crystal	space group	system	functional	remark	result
In4N2PAs	Pm	-	SG4	-	cell volume per atom 20.6 A^3/atom
GaAl3AsSb3	Amm2	at 2 GPa	HSE	-	calculated band gap Eg 0.59 eV
CaGa2S2Se2	Cccm, orthorhombic	-	HSE	-	calculated band gap Eg 3.20 eV
GaAl2N3	P3m1, trigonal	ε_biax = +1% in the (0001) plane	r²SCAN	-	minimum optical phonon frequency ω_min at the Γ point (imaginary modes negative) 152.2 cm⁻¹; orientation-averaged phonon thermal conductivity at room temperature 127.2 W/m·K; basal-plane (⊥ c) lattice thermal conductivity at room temperature 151.8 W/m·K; c-axis κ_lat at room temperature 77.84 W/m·K; isotropic average of the lattice thermal conductivity tensor at room temperature in the absence of isotopic disorder 134.3 W/m·K
Mg2AsP7	P1, triclinic	ε_biax = +1% in the (001) plane	r²SCAN	-	cell volume per atom 20.5 A^3/atom
tetraarsenic triselenide (As4Se3)	R-3m, rhombohedral	-	MACE-MPA-0+D3(BJ) (machine-learned potential)	without LO-TO splitting	highest phonon wavenumber at q = 0 (without LO–TO splitting) 248 cm⁻¹
Cd2SnSiAs4	I-4	-	HSE	-	cell volume per atom 26.1 A^3/atom
Sr8IrRu3	Pm-3m, cubic	-	LAK	-	calculated band gap Eg 0.00 eV